When ordered W<sub>0.5</sub>Mo<sub>0.5</sub>S<sub>2</sub> (P-6m2) (+2.4% uniaxial strain along [11-20], other dimensions held) is calculated with PBE+D3(BJ), the low-frequency dielectric constant is 12.3. When LiAuSb (P4/nmm) is calculated with r²SCAN+D3(BJ), the V/N is 21.8 Å³ per atom. When AgInSeS (I2<sub>1</sub>2<sub>1</sub>2<sub>1</sub>) is calculated with DFT (PBE), the V/N is 27.0 Å³ per atom. We ran DFT (PBEsol) on HfTi3N4 (Pm-3m) and found that its ΔE<sub>f</sub> is -1.92 eV/atom. We ran DFT (PBE) on PdPt2Te3 (Cmc21) and found that its lattice parameter along the a axis is 4.228 Å, its length of lattice vector b is 22.12 Å, its c is 5.681 Å, its density is 10.99 g/cm³ and its mean nearest-neighbour distance is 2.785 Å. When rock-salt thulium mononitride is calculated with r2SCAN meta-GGA, the magnetic moment per atom is 1.00 Bohr magnetons per atom. When CrFeO3 (R32) (+1.5% biaxial strain in the (11-20) plane) is calculated with DFT (PBE), the ε<sub>zz</sub> (z normal to the (11-20) plane) is -1.343 %. When K2Mn6O7 (P42/mnm) is calculated with PBE+U, the ΔE<sub>f</sub> is -1.87 eV/atom.